Simulation summary

compound & space group & system & functional & remark & result \\
\hline
Cd(10$\bar{1}$0) contact on BAs(110) & - & - & r2SCAN+rVV10 with HSE06 band edges & this method failed a lab check: a barrier's change between two metals on one substrate & electron barrier 1.44 eV; hole barrier 0.314 eV \\
BaAl$_{2}$Te$_{4}$(100)/KCl(100) stack & - & - & r2SCAN+rVV10 with HSE06 band edges & - & valence offset (film less substrate) 2.32 eV; conduction offset (film less substrate) -2.27 eV \\
Ni$_{3}$N(0001) contact on AlSb(111)A, coincidence cell 3 & - & - & r2SCAN+rVV10 with HSE06 band edges & this method failed a lab check: a barrier's change between two metals on one substrate & electron barrier 0.758 eV; hole barrier 0.796 eV \\
SrF$_{2}$(111) on Ge$_{4}$As$_{2}$Te$_{7}$(0001) & - & - & r2SCAN+rVV10 & - & work of separation 0.267 J/m²; shortest distance across 3.65 Å; interface dipole 0.146 eV \\
F-43m GaP(110) on Pmc21 AlGaN2(100) [wurtzite (11-20)], fit 2 & - & - & r2SCAN+rVV10 & - & work of separation 1.48 J/m²; shortest distance across 1.99 Å; interface dipole 0.628 eV \\
tetragonal Ta$_{2}$W$_{2}$Re & I4/mmm & - & DFT (r2SCAN) & - & shear modulus 147 GPa; Young's modulus 377 GPa \\
BeO(10$\bar{1}$0) on CaGa$_{4}$O$_{7}$(100) & - & - & r2SCAN+rVV10 & - & work of separation 1.78 J/m²; shortest distance across 1.61 Å; interface dipole 1.26 eV \\
Fm-3m BaF2(110) on I-42d CuGaSe2(110) & - & - & r2SCAN+rVV10 with HSE06 band edges & - & valence offset (film less substrate) -4.25 eV; conduction offset (film less substrate) 3.22 eV \\
F-43m CdTe(110) on R-3 CaPtF6(01-12) & - & - & r2SCAN+rVV10 with HSE06 band edges & - & valence offset (film less substrate) 3.73 eV; conduction offset (film less substrate) 0.372 eV \\
hexagonal Ti$_{6}$Ge$_{2}$Si & P$\bar{6}$2m & partner: Cu(111) & r2SCAN+rVV10 & - & work of adhesion to Cu(111) by r2SCAN+rVV10 3.20 J/m² \\
hexagonal ZnS(10$\bar{1}$0) [4H polytype]/InTaO$_{4}$(11$\bar{1}$) stack & - & - & r2SCAN+rVV10 with HSE06 band edges & - & valence offset (film less substrate) 2.03 eV; conduction offset (film less substrate) 0.112 eV \\
Mg2HfN2 & P-3m1 & compare: mixture & RPBE & - & volume in RPBE 13.96 Å³ per atom; formation energy in RPBE -0.909 eV per atom \\
ScN(100)/SiC$_{2}$N$_{4}$(100) stack, coincidence cell 2 & - & - & r2SCAN+rVV10 with HSE06 band edges & - & valence offset (film less substrate) 1.11 eV; conduction offset (film less substrate) -3.53 eV \\
CaF$_{2}$(111) on LaNbO$_{4}$(22$\bar{1}$) & - & - & r2SCAN+rVV10 & - & work of separation 1.62 J/m²; shortest distance across 2.38 Å; interface dipole -0.582 eV \\
InAs(110) on RuSb$_{2}$(010) & - & - & r2SCAN+rVV10 & - & work of separation 1.22 J/m²; shortest distance across 2.60 Å; interface dipole -0.0925 eV \\
Fm-3m Ir2P(110) on Pmc21 AlGaN2(100) [wurtzite (11-20)] & - & - & r2SCAN+rVV10 & this method failed a lab check: work of separation & work of separation 2.45 J/m² \\